Simulation summary

HSE06 ΔSCF on r2SCAN geometries gives an O atom (of a hydroxyl; neighbours In at 2.11 Å (which has 6 O), In at 2.14 Å (6 O); H at 0.983 Å; 0.98 Å from the defect) at interstitial H (charge -1; as a hydroxyl; nearest metals In at 2.6 Å, Ga at 2.7 Å, In at 2.7 Å, In at 3.1 Å and Zn at 3.2 Å) in amorphous InGaZnO_x (In/Ga/Zn molar ratio 10/1/1) (remark: a learned potential made the glass; metals trap two of the electrons, and in HSE06 such forms are almost never as stable as charge +1; includes a lasting rearrangement of the glass; without the cell's charged background, about 0.2 eV higher per unit of positive charge) a core-level O 1s binding-energy shift (relative to its element's mean in the defect-free film) of 1.90 eV. ωB97M-V//r2SCAN+rVV10 gives the etch step *Ga + *OH + HBr(g) → *Ga-Br + H2O(g) (HBr turning OH into H2O) on GaAs(110), with one OH on each top Ga and one H on each top As (1.35 nm² cell) (remark: not checked against measurements; a higher saddle may lie on the way; the saddle covers only a later part of the step; the surface is metastable, as it has a lower form) an activation barrier (from the start of the path) of -0.01 eV, a transition-state energy (relative to the separated reactants) of -0.88 eV and an overall barrier (largest rise from any state to a later one, desorption included) of 0.41 eV. r2SCAN on r2SCAN+rVV10 geometries predicts that intact adsorbed AlMe2Cl on β-Si$_{3}$N$_{4}$(0001) (6.0 NH$_{2}$/nm², 6.0 NH/nm²) (θ = 0.67 nm⁻²) has a shift of the vacuum level by the adsorbate (relative to the adsorbate-free surface) of 1.14 eV. RPBE//r2SCAN+rVV10 predicts that the reaction Si2H6(g) → SiH3* + SiH3* (dissociative adsorption; SiH3 goes to the Sb atom and SiH3 to the Si atom) at the two atoms of one dimer (bare Si and bare Sb) on hydrogen-passivated (2×1) reconstruction of the silicon (001) surface, outside the reaction site (A = 2.36 nm² per surface cell) (remark: r2SCAN+rVV10 missed its lab check on barriers; other bonds change too; the surface rearranged as it relaxed) has an activation barrier (from the start of the path) of 0.87 eV, a transition-state energy (relative to the separated reactants) of 1.03 eV, a reverse barrier of 0.78 eV and an overall barrier (largest rise from any state to a later one) of 1.03 eV.